Simulation summary

Crystal, Symmetry, Method, Remark, Electron effective mass m* [m_0]
Ga2AlP2As, No. 8, rSCAN, doubtful, 0.36